First-principles data

t-elemental selenium, +1% strain applied along the [11-20] axis
functional: PBE+D3(BJ)
remark: doubtful: it relaxed to a cell whose proportions differ from the given one's by over 8%
mean electron effective mass: 0.10 electron masses

ordered BaZr$_{0.5}$Ti$_{0.5}$O$_{3}$ (P4/mmm)
functional: PBE
remark: doubtful
mean electron effective mass: 0.69 electron masses

10H-carborundum (P3m1), +2% strain applied along the [1-100] axis
functional: r²SCAN
mean electron effective mass: 0.47 electron masses
measured: unstrained SiC (α, P63mc): electron mass = 0.6 m_e (averaged effective mass)

ordered Cd$_{0.5}$Hg$_{0.5}$S (Cm)
functional: PBEsol
remark: doubtful: the gap is so narrow that the bands may be inverted
mean electron effective mass: 0.04 electron masses

GaAlO$_{3}$ (R3c), biaxial ε$_{∥}$ = +0.5%, (0001) plane
functional: r²SCAN
mean electron effective mass: 0.36 electron masses

B$_{4}$NPAs$_{2}$ (P-42m)
functional: WC
remark: doubtful: the gap is so narrow that the bands may be inverted
mean electron effective mass: 0.34 electron masses

Rb$_{2}$GeSe$_{3}$ (C2/m), -2.4% strain applied along the [001] axis
functional: LDA
mean electron effective mass: 0.93 electron masses

ordered Al$_{0.5}$Ga$_{0.5}$Sb$_{0.25}$As$_{0.75}$ (Pm)
functional: vdW-DF-cx
mean electron effective mass: 0.08 electron masses

SnSi9 (Imm2)
functional: PBE
remark: doubtful
mean electron effective mass: 0.25 electron masses

silicon(IV) oxide (C2)
functional: PBEsol
mean electron effective mass: 0.59 electron masses
measured: SiO2 (amorphous): electron mass = 0.5 m_e (film, tunnelling effective mass, thermally grown thin oxide, Fowler-Nordheim tunnelling)

Na$_{2}$BiSbO$_{6}$ (R3), (0001) plane strained biaxially by +1%, remaining dimensions unchanged
functional: PBE+D3(BJ)
mean electron effective mass: 0.42 electron masses

gallium mononitride, biaxial ε$_{∥}$ = +3%, (0001) plane
functional: LDA
mean electron effective mass: 0.15 electron masses
measured: unstrained GaN (wurtzite, P63mc): electron mass = 0.2 m_e (at band edge)

ZnBi$_{2}$Te$_{4}$, two-dimensional structure, under an in-plane biaxial strain of +1.2%
functional: LDA
mean electron effective mass: 0.22 electron masses

PbSnF$_{2}$Br$_{2}$ (P4mm)
functional: GLLB-SC
mean electron effective mass: 0.46 electron masses

willemite-II trisilicon tetranitride, biaxial ε$_{∥}$ = +1%, (001) plane
functional: r2SCAN+rVV10
mean electron effective mass: 0.56 electron masses
measured: Si3N4 (amorphous): electron mass = 0.5 m_e (film, approximate value)

ordered SrHf$_{0.5}$Ti$_{0.5}$O$_{3}$ (Amm2), biaxial ε$_{∥}$ = +1%, (001) plane
functional: PBEsol
mean electron effective mass: 2.22 electron masses

plumbous iodide, two-dimensional structure
functional: r²SCAN
mean electron effective mass: 0.29 electron masses

ordered Sc$_{0.75}$Al$_{0.25}$N (R-3m), -1.5% strain applied along the [11-20] axis
functional: PBE
remark: doubtful: the gap is so narrow that the bands may be inverted
mean electron effective mass: 0.28 electron masses

MgSn3O4 (P4mm)
functional: revTPSS
mean electron effective mass: 0.46 electron masses

RbPb$_{2}$O$_{6}$I (Fm-3m)
functional: PBE
mean electron effective mass: 0.40 electron masses

ordered Cd$_{0.5}$Zn$_{0.5}$Te (Cm)
functional: optB88-vdW
mean electron effective mass: 0.07 electron masses

ordered Ge$_{0.3125}$Si$_{0.6875}$ (Pm), biaxial ε$_{∥}$ = +1%, (001) plane
functional: PBE+rVV10L
mean electron effective mass: 0.27 electron masses

Na$_{3}$BaLuSe$_{4}$ (P-43m), +1.5% strain applied along the [001] axis
functional: AM05
mean electron effective mass: 0.33 electron masses

Zn$_{2}$Cd$_{3}$Sn$_{3}$O$_{8}$ (C2)
functional: LDA
mean electron effective mass: 0.98 electron masses

TaNb2VO10 (Pm)
functional: PBEsol
mean electron effective mass: 1.74 electron masses

KNbO3 (P4mm), -0.75% uniaxial strain along [110]
functional: r2SCAN+D3(BJ)-ATM
remark: doubtful
mean electron effective mass: 0.43 electron masses

ferroelectric LiNbO3 (R3c), -3% uniaxial strain along [1-100]
functional: r²SCAN
remark: doubtful
mean electron effective mass: 1.27 electron masses

Ba2SrTi3O9 (Pm), -1.2% biaxial strain in the (001) plane
functional: PBEsol
mean electron effective mass: 0.57 electron masses

Pb2Sn2SeSTe2 (Pm), +1% biaxial strain in the (001) plane
functional: PBE
remark: doubtful: the gap is so narrow that the bands may be inverted
mean electron effective mass: 0.13 electron masses

ordered Sn$_{0.2}$Si$_{0.8}$C (P3m1), -3% strain applied along the [1-100] axis
functional: optB88-vdW
mean electron effective mass: 0.38 electron masses

InGaAlP$_{3}$ (P3m1)
functional: RPBE
mean electron effective mass: 0.11 electron masses

ordered W$_{0.5}$Mo$_{0.5}$S$_{1.5}$Se$_{0.5}$ (P3m1)
functional: LAK
mean electron effective mass: 0.58 electron masses